DFT results

amorphous GeSe2, one HCl molecule, at one cell's bottleneck, centred 1.69 Å from the nearest atom of the undisturbed glass, closest contact H to Se 2.20 Å by rev-vdW-DF2 on r²SCAN+rVV10 geometries (remark: not checked against measurements; a learned potential made the glass; the gas only turns or shifts at the saddle; the barrier is only a lower bound for its path; a lower path may be missing; counted from a lower form of the glass; the top is approximate, as no saddle converged) => energy barrier for diffusion along the easiest path through the glass (highest point minus lowest-energy site) 1.10 eV